First-principles data

Calculations on an interstitial nitrogen atom in α-aluminium oxide (net magnetization 2 μB (q = +1), 1 μB (q = 0)) with HISS (remark: the same atoms are lower as another defect) yield a configuration coordinate displacement ΔQ for the +1/0 transition of 4.93 amu^½ Å and a maximum displacement of any atom between the q = +1 and q = 0 geometries of 0.78 Å. With r2SCAN, we obtain for bismuth on a lattice site next to a native silicon interstitial in silicon-I (M_tot = 0 μ_B at q = +1, M_tot = 1 μ_B at q = 0, metastable state at q = 0) a configuration coordinate displacement ΔQ for the +1/0 transition of 3.10 amu^½ Å and a maximum displacement of any atom between the q = +1 and q = 0 geometries of 0.20 Å. With DD-r2SCAN, we obtain for cobalt incorporated on the indium sublattice in bixbyite indium sesquioxide (6-fold O-coordinated In site, mean distance 2.18 Å, total magnetic moment 1 μB for q = +1 and 2 μB for q = 0, metastable configuration for q = 0) (remark: a lower electronic state was found) a configuration coordinate displacement ΔQ for the +1/0 transition of 2.24 amu^½ Å and a maximum displacement of any atom between the q = +1 and q = 0 geometries of 0.26 Å. Calculations on carbon incorporated on the arsenic sublattice next to an arsenic monovacancy in cubic gallium(III) arsenide (net magnetization 1 μB (q = -1), 0 μB (q = -2)) with HSE06 (remark: one charge is never the lowest (negative U); the pair isn't bound at some charges) yield a configuration coordinate displacement ΔQ for the -1/-2 transition of 9.86 amu^½ Å and a maximum displacement of any atom between the q = -1 and q = -2 geometries of 0.70 Å. With HSE06, we obtain for chlorine incorporated on the carbon sublattice next to a silicon monovacancy in 4H-silicon carbide (C_h–Si_k site pair, total magnetization 2 μ_B (q = +1) and 1 μ_B (q = 0)) (remark: the spin is unsure) a configuration coordinate displacement ΔQ for the +1/0 transition of 0.83 amu^½ Å and a maximum displacement of any atom between the q = +1 and q = 0 geometries of 0.06 Å. With HSE06, we obtain for molybdenum incorporated on the tin sublattice in tetragonal rutile stannic oxide (net magnetization 1 μB (q = +1), 2 μB (q = 0)) a configuration coordinate displacement ΔQ for the +1/0 transition of 1.07 amu^½ Å and a maximum displacement of any atom between the q = +1 and q = 0 geometries of 0.08 Å. With HISS, we obtain for carbon incorporated on the silicon sublattice next to a nitrogen monovacancy in β-silicon nitride (N site with Si coordination number 3 and average bond distance 1.73 Å, supercell moment 0 μB for charge +3, 1 μB for charge +2) (remark: one charge is never the lowest (negative U)) a configuration coordinate displacement ΔQ for the +3/+2 transition of 3.98 amu^½ Å and a maximum displacement of any atom between the q = +3 and q = +2 geometries of 0.50 Å. Calculations on sulfur on a lattice site in cubic diamond (carbon) (net magnetization 0 μB (q = +2), 1 μB (q = +1)) with HSE06 yield a configuration coordinate displacement ΔQ for the +2/+1 transition of 0.95 amu^½ Å and a maximum displacement of any atom between the q = +2 and q = +1 geometries of 0.15 Å. Calculations on a gallium-on-phosphorus antisite defect in zinc-blende gallium(III) phosphide [F-43m, no. 216] (net magnetization 3 μB (q = +1), 2 μB (q = 0)) with HISS (remark: the spin is unsure) yield a configuration coordinate displacement ΔQ for the +1/0 transition of 2.33 amu^½ Å and a maximum displacement of any atom between the q = +1 and q = 0 geometries of 0.11 Å. With HSE06+D3(BJ), we obtain for an O DB with two Al back bonds near the amorphous Al2O3/monolayer MoS2 interface (1.2 Å deep in a-Al2O3, measured from interface 1) (remark: one site in one model; a metastable level; includes a wider rearrangement of the stack; this method missed its lab check; includes rebonding) a configuration coordinate displacement ΔQ for the 0/-1 transition of 4.9 amu^½ Å. With HSE06, we obtain for Pd on Zr's site in monoclinic ZrO2 [P21/c] (net spin 1 μB at charge -3 and 0 μB at charge -4) (remark: it has rearranged away from the named sites) a configuration coordinate displacement ΔQ for the -3/-4 transition of 12.85 amu^½ Å and a maximum displacement of any atom between the q = -3 and q = -4 geometries of 1.13 Å. With DD-r2SCAN, we obtain for rhodium incorporated on the hafnium sublattice in HfZrO4 (HZO) [Pc, no. 7] (M_tot = 1 μ_B at q = -4, M_tot = 0 μ_B at q = -5, metastable state at q = -5) (remark: it has rearranged away from the named sites; one charge is never the lowest (negative U)) a configuration coordinate displacement ΔQ for the -4/-5 transition of 3.58 amu^½ Å and a maximum displacement of any atom between the q = -4 and q = -5 geometries of 0.24 Å. Calculations on phosphorus incorporated on the aluminum sublattice in 2H-aluminum nitride (M_tot = 1 μ_B at q = +1, M_tot = 0 μ_B at q = 0, metastable state at q = +1) with HISS (remark: one charge is never the lowest (negative U)) yield a configuration coordinate displacement ΔQ for the +1/0 transition of 2.57 amu^½ Å and a maximum displacement of any atom between the q = +1 and q = 0 geometries of 0.52 Å. With HSE06, we obtain for N substituting for O near the a-Al2O3/a-InGa3Zn2O8 interface (6.3 Å from interface 1 in a-InGa3Zn2O8, coordinated by 1 Ga, 2 In and 1 Zn) (remark: one site in one model; the glass itself may hold the carrier; includes a wider rearrangement of the stack; not converged with the cell's size; an unsure charge correction; this method missed its lab check; includes rebonding) a configuration coordinate displacement ΔQ for the +3/-1 transition of 50.2 amu^½ Å. Calculations on interstitial oxygen close to the interface of o-HfO2(100) with amorphous SiO2 (0.5 Å from interface 1 inside amorphous SiO2, coordinated by 1 Hf + 1 O in the +1 charge state and by 1 Hf + 1 Si in the -2 state) with HSE06 (remark: one site in one model; a metastable level; this method missed its lab check; includes rebonding) yield a configuration coordinate displacement ΔQ for the 0/-1 transition of 9.1 amu^½ Å. Calculations on fluorine incorporated on the oxygen sublattice next to magnesium incorporated on the silicon sublattice in quartz (silicon dioxide) [P3221, no. 154] (net magnetization 1 μB (q = 0), 0 μB (q = -1)) with r2SCAN yield a configuration coordinate displacement ΔQ for the 0/-1 transition of 2.91 amu^½ Å and a maximum displacement of any atom between the q = 0 and q = -1 geometries of 0.29 Å. With HSE06, we obtain for an O vacancy near the interface of HfO2/SiO2 on the (001) surface of Si (depth 3.6 Å into a-HfO2 from the second SiO2–HfO2 interface (interface 3), bonded to 3 Hf) (remark: one site in one model; a metastable level; not converged with the cell's size; a lower structure may be missing; this method missed its lab check; includes rebonding) a configuration coordinate displacement ΔQ for the +2/+1 transition of 19.2 amu^½ Å. Calculations on nitrogen incorporated on the oxygen sublattice next to tin incorporated on the gallium sublattice in InGaZnO4 (IGZO) [P2/m, no. 10] (ordered-cation cell, O site, neighbours 2 Ga + 2 Zn, d_avg = 2.03 Å, M = 1 μB (q = +1), M = 0 μB (q = 0), metastable at q = 0) with DD-r2SCAN yield a configuration coordinate displacement ΔQ for the +1/0 transition of 3.52 amu^½ Å and a maximum displacement of any atom between the q = +1 and q = 0 geometries of 0.25 Å. With HSE06, we obtain for iron incorporated on the titanium sublattice in rutile titania (net magnetization 4 μB (q = 0), 5 μB (q = -1)) (remark: depends on the cell's size) a configuration coordinate displacement ΔQ for the 0/-1 transition of 2.69 amu^½ Å and a maximum displacement of any atom between the q = 0 and q = -1 geometries of 0.14 Å. With HISS, we obtain for boron incorporated on the germanium sublattice in hexagonal germanium oxide (net magnetization 1 μB (q = 0), 0 μB (q = -1)) a configuration coordinate displacement ΔQ for the 0/-1 transition of 6.03 amu^½ Å and a maximum displacement of any atom between the q = 0 and q = -1 geometries of 0.69 Å. With HSE06, we obtain for N substituting for O near the a-SiO2/a-InGaZnO4 interface (6.5 Å from interface 1 in a-InGaZnO4, coordinated by 1 Ga, 1 In and 1 Zn) (remark: one site in one model; the glass itself may hold the carrier; includes a wider rearrangement of the stack; not converged with the cell's size; an unsure charge correction; this method missed its lab check; includes rebonding) a configuration coordinate displacement ΔQ for the +4/-1 transition of 39.4 amu^½ Å. Calculations on Pd on Ga's site in beta-Ga2O3 [C2/m] (on the Ga site with 6 O neighbours at a mean 2.00 Å, net spin 0 μB at charge +1 and 1 μB at charge 0) with DD-r2SCAN yield a configuration coordinate displacement ΔQ for the +1/0 transition of 1.97 amu^½ Å and a maximum displacement of any atom between the q = +1 and q = 0 geometries of 0.23 Å. With HSE06, we obtain for Ga substituting for Si near the SiO2/Al0.25Ga0.75N interfaces on both polar faces (1.8 Å into a-SiO2 from interface 1, where SiO2 meets the metal-polar (0001) face of Al0.25Ga0.75N, site with 4 bonds to O) (remark: one site in one model; involves a charge at which the stack's own anions bond to each other; this method missed its lab check; includes rebonding) a configuration coordinate displacement ΔQ for the +1/0 transition of 5.0 amu^½ Å.